Calculated properties

* monoclinic BeBF5 (Cc, no. 9): r2SCAN+rVV10 theoretical E_g (direct) 9.50 eV
* tetragonal Zn2Au4Ca (I4/mmm, no. 139): r2SCAN net magnetization 0.0 μB/atom